Computed values

- amorphous InGaZnO4 (cooled at 3 K/ps), O atom (of a hydroxyl; neighbours In at 2.22 Å (which has 6 O), In at 2.25 Å (6 O), Zn at 2.32 Å (5 O); H at 0.976 Å; 0.98 Å from the defect) at interstitial H (charge +1; as a hydroxyl; nearest metals Zn at 2.3 Å, In at 2.7 Å, In at 2.7 Å, In at 2.8 Å and Zn at 3.0 Å), 1 eV broadening, energy scale calibrated to ZnO's measured peak: LAK with a full core hole on r2SCAN geometries (remark: not checked against measurements; a learned potential made the glass) peak cross-section of the O K-edge absorption (1st of 2 peaks) 1.34 Mb, peak cross-section of the O K-edge absorption (2nd of 2 peaks) 1.13 Mb
- bare Mo(110) versus amorphous SiO2 with 4.1 Si-CH3 per nm², initial uptake of MoCl5 after the inhibitor aniline (100 Pa; a full layer wherever it stays), precursor partial pressure 10 Pa: transition-state theory on optB88-vdW//r2SCAN+rVV10 (no better than guessing on published processes) (remark: r2SCAN+rVV10 missed its lab check on sticking probabilities; first steps on ideal surfaces, not a film's selectivity; one patch of a glass that a learned potential made; the limits are for a further step that takes 1 s or no time; the slab may have a lower form; this approach missed its lab check on selectivity; uptake on methylated SiO2 is rough) lower limit of log10 of the uptake rate on Mo(110) over that on methylated SiO2 (250 °C) 17.0, lower limit of log10 of the uptake rate on Mo(110) over that on methylated SiO2 (400 °C) 13.0, lower limit of log10 of the uptake rate on Mo(110) over that on methylated SiO2 (550 °C) 10.6, upper limit of log10 of the uptake rate on Mo(110) over that on methylated SiO2 (250 °C) 20.6, upper limit of log10 of the uptake rate on Mo(110) over that on methylated SiO2 (400 °C) 17.2, upper limit of log10 of the uptake rate on Mo(110) over that on methylated SiO2 (550 °C) 13.0
- α-cristobalite SiO2(101) slab bearing 4.9 NH2 per square nanometer of surface, band of the antisymmetric deformation of CH3 bonded to Si (6 modes per cell) at the reacting site after the step N-H* + SiMe3(NMe2) → N-SiMe3* + HNMe2, 1.6 nm² surface cell: r2SCAN+rVV10 (remark: not checked against measurements; one of several forms of this termination; the product may have lower forms) infrared intensity (per cell, field normal to the surface) 3.9 km/mol
- AlH(CH3)F* → Al(CH3)F* + H* on the Al-terminated RuAl(100) surface: optB88-vdW//rev-vdW-DF2 (remark: this method puts whole depositions too far uphill) reaction energy (each species adsorbed separately) 0.77 eV
- Al1 Ni1 in Pm-3m, Ni-rich by 0.2 at.%: PBEsol + dilute-defect thermodynamics (remark: the same calculation in r2SCAN missed its lab check on diffusion in compounds) effective activation energy at 300 °C of diffusion by the Al vacancy, formation plus migration 2.89 eV, effective activation energy at 300 °C of diffusion by the Ni vacancy, formation plus migration 3.67 eV, effective activation energy at 300 °C of diffusion by the Al antisite-vacancy pair, formation plus migration 6.00 eV, effective activation energy at 300 °C of diffusion by the Ni antisite-vacancy pair, formation plus migration 2.85 eV, effective activation energy at 300 °C of diffusion by the Ni interstitial, formation plus migration 3.76 eV
- reaction SiClCH3* → CH3* + SiCl* on Si-terminated MnP-type RhSi(011) (axes b < a < c): r2SCAN+rVV10//rev-vdW-DF2 (remark: not checked against measurements) reaction energy (each species adsorbed separately) 0.14 eV
- the reaction Ru(chd)(CO)3* → Ru(cyclo[CH2CHCHCHCHCH])(CO)3* + H* on Ru(0001) precovered with 7.5 CO per nm², 1.59 nm² cell, chd: 1,3-cyclohexadiene: RPBE//rev-vdW-DF2 (remark: this method puts whole depositions too far uphill) reaction energy (each species adsorbed separately) 0.48 eV
- free-standing (101) slab of tetragonal (P42/nmc) HfO2 with 5 cation layers, Miller indices referred to a 3.6 × 3.6 × 5.2 Å cell, 5 H2O adsorbed per 45 Å² surface cell on each side: one-shot HSE06 on r2SCAN+rVV10 orbitals and geometries (remark: not checked against measurements; it may have no barrier to the lower form; some molecules are loosely bound and turn easily; sensitive to the arrangement of H; only metastable) change in ionisation energy from the bare film (from the bulk band edge, mean of both faces) -0.58 eV
- amorphous multicomponent oxide with In, Ga and Zn cations in a mole ratio of 4:2:3, O atom (bonded to 1 In, 2 Ga and 1 Zn at 1.86 to 2.25 Å), melt-quench model no. 6, without defects: HSE06 on r2SCAN geometries (remark: such values missed their lab check; a learned potential made the glass) quadrupole coupling C_Q of ¹⁷O -2.40 MHz
- pre-reactive complex in the gas-phase reaction of MoO2Br2 with Si(NH2)(OSiH3)3 to give MoO(NHSi(OSiH3)3)(OH)Br2, singlet; second reactant: a molecular model of an amino group on oxide; surface modeled: silicon oxynitride: ωB97X-D3(BJ) H-N distance (bond that the reaction breaks) 1.01 Å, H-N Mayer bond order (bond that the reaction breaks) 0.91, Mo-N distance (bond that the reaction forms) 2.36 Å, Mo-N Mayer bond order (bond that the reaction forms) 0.41, H-O distance (bond that the reaction forms) 3.40 Å, H-O Mayer bond order (bond that the reaction forms) 0.00
- Cl-covered Si(110), reaction GeH2(g) + Cl* → GeH2Cl* (insertion in a surface bond) at a surface Si atom, 1.25 nm² supercell: transition-state theory on RPBE//r2SCAN+rVV10 (remark: not checked against measurements; includes the strain of a crowded layer) log10 of the rate of crossing the barrier in s⁻¹ (from the gas at 1 Torr, per free site, 400 °C) -7.0, log10 of the rate of crossing the barrier in s⁻¹ (from the gas at 1 Torr, per free site, 600 °C) -5.1, log10 of the rate of crossing the barrier in s⁻¹ (from the gas at 1 Torr, per free site, 800 °C) -3.8, log10 of the rate of crossing the barrier in s⁻¹ (from the gas at 1 Torr, per free site, 1000 °C) -3.0
- 4H-SiC in P6_3mc, S-for-C substitution (S_C), at the h site of C, total magnetic moment 0 μ_B for q = +2 and 1 μ_B for q = +1: HSE06 transition level above valence band (+2/+1) 2.59 eV, transition level below conduction band (+2/+1) 0.55 eV
- product complex of the gas-phase ligand exchange MoO2(acac)2 + Si2H6 → MoH(O)2(acac) + CH3C(O)CHC(CH3)OSiH2SiH3, singlet; acac: acetylacetonate: ωB97X-D3(BJ) entropy at 298 K and 1 bar relative to the separated reactants -164.1 J/(mol K), total Hirshfeld charge on the first reactant's atoms 0.06 e
- electron attachment to an isolated SiCl(NH2) molecule with dissociation into neutral SiCl and the NH2⁻ anion: CCSD(T)//ωB97X-D3(BJ) (remark: not checked against measurements) thermochemical threshold energy at 0 K 3.77 eV
- amorphous Al2O3 with 7.2 OH/nm², reaction MoCl5 → MoCl4* + Cl* at a full inhibitor layer of pivalic acid (bound by tBuCOOH + OH* → C5H9O2* + H2O; 3.6 per nm²), less one molecule per cell,, surface cell area 1.11 nm²: rev-vdW-DF2//r2SCAN+rVV10 (remark: not checked against measurements; from a constrained structure, not a true saddle; one patch of a glass that a learned potential made; the constraint may raise the top; the slab has a lower form) transition-state energy (relative to the separated reactants) 0.07 eV, activation barrier (from the adsorbed state) 0.78 eV, shift of the transition-state energy by the inhibitor (inhibited less uninhibited surface, each at its best site) 1.48 eV
- fifth transition state in the aqueous cleavage of the Ge-O bond of GeCl3-OGeH3 (a cluster model of GeO2) by H2O2 (keeping its O-O bond), 3 further explicit waters, etchant at 1 mol/L, associative path; at this point: H transfer: B3LYP-D4/C-PCM Ge-O distance (bond to the leaving group) 2.012 Å, magnitude of the imaginary frequency 395 cm-1